DFT results

Compound	Case	Method	Remark	Zn 2p binding energy relative to the average for zinc in the defect-free film [eV]
am-InGaZnO4	Zn atom (with a share of the trapped electrons; neighbours O at 1.94, 2.00 and 2.20 Å; nearest metal In at 2.67 Å; 1.86 Å from the defect) at an O vacancy (charge 0; the missing O was bonded to 2 In, 1 Ga and 1 Zn; nearest metals In at 1.8 Å, Zn at 1.9 Å, Ga at 2.2 Å, In at 2.7 Å and Zn at 3.2 Å)	LAK ΔSCF on r2SCAN geometries	not checked against measurements; a learned potential made the glass	-0.16